DFT results

Task: estimate the DD-PBE0 on HSE06 geometries result for magnesium at the aluminum position paired with an aluminum vacancy (Mg_Al–V_Al) in alpha-Al2O3 (charge -1, spin 1/2, about C1 symmetry, nucleus: Al with 6 O at 1.76 to 2.08 Å, 1.92 Å from the atom with the most spin) (remark: the ground state is unsure).
Answer: aluminum-27 nuclear quadrupole coupling eQV_zz/h -4.80 MHz and atomic spin population (Voronoi partitioning) -0.006 electrons

Task: estimate the DD-PBE0 on HSE06 geometries result for antisite nitrogen on the aluminum sublattice (N_Al) in wurtzite AlN (charge +1, spin 1/2, about Cs symmetry, nucleus: Al with 4 N at 1.86 to 1.98 Å, 2.85 Å from the atom with the most spin, mean of 2 alike).
Answer: aluminum-27 nuclear quadrupole coupling eQV_zz/h 7.96 MHz and atomic spin population (Voronoi partitioning) 0.007 electrons